Simulation summary

| Formula | Space group | Functional | Remark | Energy of mixing ΔE$_{mix}$ (reference states: KAg$_{3}$Se$_{2}$ and KNa$_{3}$Se$_{2}$, both in space group C2/m) [meV atom⁻¹] |
|---|---|---|---|---|
| K2Na5AgSe4 | Cm | PBE | doubtful: the cell and its end members may not have kept one structure | -29.00 |